Q: What does GGA-PBEsol give for Al substituting for In (site 2 of 2) in Ni6In2SnSb (P2) (1 in 6)?
A: The density of states N(E) averaged over approximately E_F ± 0.4 eV is 0.614 states/eV per atom.

Q: What does GGA-PBEsol give for intermetallic BaAgAl2 (C2/m)?
A: The bulk modulus B_0 is 46 GPa.

Q: What does TASK give for Au4GeO4 (P42/n)?
A: The effective mass of electrons is 0.70 m0.

Task: estimate the TM result for In substituting for Pb (site 1 of 2) in PbCdSe2 (C2/m) (1 in 12) (remark: doubtful: it includes the strain energy of another functional's geometry).
Answer: substitution energy 0.48 eV

Q: What does r²SCAN give for the (11-20) surface plane of lanthanum nickel titanium oxide (La2NiTiO6) (R-3) (8.3 Å thick layer) (remark: not the ground state)?
A: The E_surf is 1.17 J/m².

Task: estimate the GGA-PBEsol result for the (010) surface of Ta4TiC5 (Immm) (8.8 Å film).
Answer: density of states N(E) averaged over approximately E_F ± 0.2 eV 0.313 states/eV per atom

Task: estimate the HSE result for intermetallic Pt13Ni3 (Amm2).
Answer: density of states N(E) averaged over approximately E_F ± 0.4 eV 0.625 states/eV per atom, DOS spin polarization near E_F -15.95 % and largest local spin magnetic moment μ_spin 1.478 μ_B

Task: estimate the SCAN+rVV10 result for intermetallic W2Pt2AgAu (Imma) (remark: doubtful: it includes the strain energy of another functional's geometry).
Answer: formation energy per atom -0.16 eV atom⁻¹

Task: estimate the HISS result for the (010) surface plane of cesium selenide (Cs2Se) (Fdd2) (14.4 Å thick layer).
Answer: computed smallest valence-to-conduction band gap at the same k-point 2.789 eV

Task: estimate the r²SCAN+rVV10 result for a neutral Ga vacancy in yttrium gallium fluoride (YGaF6) (Fm-3m) (32-atom host supercell).
Answer: computed largest energy gap near the Fermi level 6.682 eV and computed energy of the lowest unoccupied state relative to the highest occupied state 0.239 eV

Q: What does HSE give for a (010)-oriented monoclinic FeAsO4 surface (P21/c) (12.2 Å thick layer) (remark: not the ground state)?
A: The largest local spin magnetic moment μ_spin is 4.087 μ_B.

Q: What does optB88-vdW give for a neutral Au-on-Ga antisite (site 1 of 3) in Ni4AuGa3 (P4/mmm) (32-atom cell, from the pure elements) (remark: doubtful: it includes the strain energy of another functional's geometry)?
A: The defect formation enthalpy ΔH_f is 0.93 eV.

Q: What does GGA-PBEsol give for Hf4RuRh3 (I4/mmm)?
A: The density of states N(E) averaged over approximately E_F ± 0.2 eV is 0.819 states/eV per atom, the G_Hill is 47.49 GPa, the Hill Young's modulus E_H is 131.8 GPa, the second-order elastic constant C11 is 266.1 GPa, the second-order elastic constant C12 is 140.8 GPa and the second-order elastic constant C13 is 180.0 GPa.

Q: What does r²SCAN give for neutral antisite Zr on the Ta sublattice in intermetallic ZrTa2 (Fd-3m) (24-atom host supercell)?
A: The average outward relaxation of the first-neighbor shell around the defect is 0.077 Å and the displacement d_max of the most displaced host atom is 0.094 Å.

Q: What does DD-RSH-CAM give for a Sn-for-Zn substitution in ZnAl2O4 spinel (Fd-3m) (1 in every 8 substituted) (remark: doubtful)?
A: The computed largest energy gap near the Fermi level is 4.124 eV.

Q: What does HSE06+D3 give for I2 Mg2 Se1 (R-3m)?
A: The computed band gap is 3.49 eV.